Calculated properties

Within DFT-PBEsol, ZnC4H4Se4 (C2) is found to have a bulk modulus B0 of 16 GPa.